With r2SCAN meta-GGA, we obtain for Yb2MgSi2 (P4/mbm) an absorption of a small sphere in water (400 to 700 nm) of 14 μm²/μm³ and an absorption of a small sphere in water (700 to 1350 nm) of 9.6 μm²/μm³.